Simulation summary

Q: What does HISS give for Co5Fe3 in I4/mmm, No. 139?
A: The calculated electronic band gap is 0.00 eV.

Q: What does HSE06 give for CdLi2Se4Si in I-42m, No. 121?
A: The calculated electronic band gap is 2.82 eV.

Task: estimate the HSEsol result for a 2D slab of S2SnTe2Zr in Pm, No. 6 (5L).
Answer: calculated electronic band gap 0.00 eV

Task: estimate the HSE06 result for the (001) surface plane of wolframite-type GaNbO4 (9.9 Å thick film).
Answer: calculated electronic band gap 4.24 eV

Task: estimate the r2SCAN+SOC result for AsGa5N2P2 in Imm2, No. 44.
Answer: calculated electronic band gap 0.78 eV

Task: estimate the HSE06 result for ordered Al0.125In0.875P0.25Sb0.75 in Pm, No. 6.
Answer: calculated electronic band gap 0.00 eV

Task: estimate the HSE06 result for the (11-20) surface plane of CuGa3Sc2 in P3m1, No. 156 (8.4 Å thick film).
Answer: calculated electronic band gap 0.00 eV

Task: estimate the PBEsol result for a (110) film of GaO (about 9 Å thick) (remark: doubtful: a missing or small moment may come from starting with too little spin, or none).
Answer: calculated electronic band gap 0.00 eV

Q: What does optPBE-vdW give for the (110) surface of NiAu4Cu5 in P4/mmm (4.1 Å film)?
A: The calculated electronic band gap is 0.00 eV.

Task: estimate the r²SCAN result for the (100) surface plane of Ir2P2Y in P4/nmm, No. 129 (8.2 Å thick film).
Answer: calculated electronic band gap 0.00 eV

Q: What does DD-PBE0 give for Br5ClCsInPb in P1, No. 1?
A: The calculated electronic band gap is 4.73 eV.

Q: What does HSE06 give for Sc3Pd2In3 in P-62m?
A: The calculated electronic band gap is 0.00 eV.

Task: estimate the r²SCAN result for the (110) surface plane of MnV3 in Fm-3m, No. 225 (4.1 Å thick film).
Answer: calculated electronic band gap 0.00 eV

Task: estimate the vdW-DF3-opt1 result for a slab model of the (0001) surface of MoRu2 (thickness: approx. 13 Å).
Answer: calculated electronic band gap 0.00 eV

Task: estimate the HSE06 result for CaCl4Cs2 in I4/mmm, No. 139.
Answer: calculated electronic band gap 6.37 eV

Q: What does HSE06 give for the (110) surface plane of Ag4Ge2La3Sn2 in C2/m, No. 12 (6.5 Å thick film)?
A: The calculated electronic band gap is 0.00 eV.

Task: estimate the HISS result for the (001) surface plane of BaCuSi in P2_13, No. 198 (9.8 Å thick film).
Answer: calculated electronic band gap 0.00 eV

Q: What does LDA give for the (100) surface plane of BiO3Sc in Pnma, No. 62 (11.7 Å thick film)?
A: The calculated electronic band gap is 2.28 eV.

Q: What does HSE06 give for the (001) surface plane of Ag5Au6Ge in Immm, No. 71 (6.1 Å thick film)?
A: The calculated electronic band gap is 0.00 eV.

Task: estimate the HSEsol result for the (100) surface plane of AgCl3Na2 in Immm, No. 71 (7.9 Å thick film).
Answer: calculated electronic band gap 3.68 eV

Task: estimate the rMS-RPBEl result for the (11-20) surface plane of CsHNaP in P3m1, No. 156 (15.2 Å thick film).
Answer: calculated electronic band gap 1.32 eV

Q: What does r²SCAN give for the (010) surface plane of Cd2HgTe3 in Imm2, No. 44 (20.7 Å thick film)?
A: The calculated electronic band gap is 0.96 eV.

Q: What does vdW-DF-cx give for a slab model of the (010) surface of AlIrLa (~8 Å thick, indexed on the ordered crystal's axes, outermost Al replaced by Sb)?
A: The calculated electronic band gap is 0.00 eV.

Task: estimate the PBEsol+DMFT result for PtNiSb4 in P2/m.
Answer: calculated electronic band gap 0.00 eV